First-principles data

## RaNaSF (space group P4/nmm)
r2SCAN meta-GGA results
ΔEf: -2.6 eV atom⁻¹

## Ca6Ni3Pd2Rh (space group Immm)
DFT-LDA results
ΔEf: -0.2 eV atom⁻¹

## BaBi2B2O7 (space group R32)
MACE-MPA-0+D3(BJ) (machine-learned potential) results
ΔEf: -2.2 eV atom⁻¹

## TiTa2Ir (space group P42/mmc, No. 131)
LAK results
ΔEf: -0.6 eV atom⁻¹

## SrCdSSe (space group R3m, No. 160)
DFT-LDA results
remark: doubtful: it includes the strain energy of another functional's geometry
ΔEf: -1.3 eV atom⁻¹

## CaRu2S4O2 (space group C2)
DFT-LDA results
ΔEf: -1.0 eV atom⁻¹

## Sc4In2AsTe (space group Cmmm)
DFT (PBEsol) results
ΔEf: -0.7 eV atom⁻¹

## Cs2NbO3F (space group I4mm, No. 107)
SevenNet-0 (machine-learned potential) results
ΔEf: -2.5 eV atom⁻¹